- tetragonal P4mm BaTiO₃(001) ferroelectric capacitor with Pt(001) electrodes under short-circuit boundary conditions, 13 cation planes thick, ending in TiO2, fcc Pt strained to fit the film, abrupt single-domain model, planes counted from the interface that the polarization points away from: r²SCAN+rVV10 (remark: not checked against measurements) g(EF) for cation layer 13 0.18 per eV per cation
- tetragonal P4mm PbTiO₃(001) ferroelectric capacitor with Cr(001) electrodes under short-circuit boundary conditions, 17 cation planes thick, ending in PbO, bcc Cr strained to fit the film, abrupt single-domain model, planes counted from the interface that the polarization points away from: r²SCAN+rVV10 (remark: not checked against measurements) g(EF) for cation layer 13 0.0019 per eV per cation, g(EF) for cation layer 14 0.14 per eV per cation, g(EF) for cation layer 15 0.014 per eV per cation, g(EF) for cation layer 16 0.89 per eV per cation, g(EF) for cation layer 17 0.14 per eV per cation
- tetragonal (P4mm) PbTiO₃(001) sandwiched between RuO₂-terminated SrRuO₃(001) electrodes under short-circuit conditions, 25 cation planes thick, ending in PbO, cubic perovskite SrRuO3 strained to fit the film, abrupt single-domain model, planes counted from the interface that the polarization points away from: r²SCAN+rVV10 (remark: not checked against measurements) g(EF) for cation layer 13 2.3e-09 per eV per cation, g(EF) for cation layer 14 2e-08 per eV per cation, g(EF) for cation layer 15 1.7e-08 per eV per cation, g(EF) for cation layer 16 1.5e-07 per eV per cation, g(EF) for cation layer 17 1.7e-07 per eV per cation, g(EF) for cation layer 18 2.8e-06 per eV per cation
- tetragonal P4mm PbTiO₃(001) ferroelectric capacitor with Pt(001) electrodes under short-circuit boundary conditions, 17 cation planes thick, ending in TiO2, at -3% biaxial strain, fcc Pt strained to fit the film, abrupt single-domain model, planes counted from the interface that the polarization points away from: r²SCAN+rVV10 (remark: not checked against measurements) g(EF) for cation layer 13 8.5e-05 per eV per cation, g(EF) for cation layer 14 0.00039 per eV per cation, g(EF) for cation layer 15 0.0067 per eV per cation, g(EF) for cation layer 16 0.022 per eV per cation, g(EF) for cation layer 17 0.23 per eV per cation